## CuO4Rb2V in Pnma
r2SCAN results
density: 3.72 g/cm³
energy above competing phases: 31 meV/atom
cohesive energy: 4.74 eV/atom

## BiTaSe4 in P-1
r²SCAN+rVV10 results
magnetic moment: 0.00 μB per atom